Simulation summary

HfTi3Al2 (P-3m1), Zr substituting for Ti (14-fold site), 5.56% Zr by DFT (PBEsol) -> electronic density of states near the Fermi level (within about 0.4 eV) 0.989 states/eV per atom
PdHfSi₂ (Pmc2₁, #26), (010)-oriented surface, 20.9 Å film by DFT-LDA -> WF 3.2 eV
Mn2SnF6 (P-31m), neutral F vacancy, 27-atom cell by DFT (PBEsol) -> net spin magnetisation per cell 29 Bohr magnetons, maximum spin magnetic moment on a single atom 4.322 Bohr magnetons
Co2AgCu (R-3m), (11-20) surface, 6.5 Å film by EAM (force field) -> surface formation energy 1.5 J m⁻²